Computed values

[r2SCAN+D3(BJ)] PbZnS2 (P3m1), chlorine-for-sulfur substitution (Cl(S)) (site 4 of 4), 1 of 16 replaced (remark: doubtful): net spin magnetic moment per cell = 0.997 μB, maximum local spin moment = 0.150 μB